Calculated properties

Compound & Space group & System & Method & Remark & Result \\
\hline
CrB-type nickel monoboride & - & Li-for-Ni substitution (Li$_{Ni}$), 1 in 12 & DFT-PBEsol & - & substitution energy 0.83 eV \\
Pd3S2 & R32 & (10-11) surface, 17.5 Å film & DFT-PBEsol & - & mean density of states in a window of roughly ±0.2 eV centred on E$_F$ 0.381 states/eV per atom \\
tetragonal SrMgAg & P4/nmm & - & TM & - & mean density of states in a window of roughly ±0.2 eV centred on E$_F$ 0.684 states/eV per atom \\
fluorite-type PtSn2 & Fm-3m & Ag substituting for Sn, 1 in 16 & DFT-PBEsol & doubtful & substitution energy 0.39 eV \\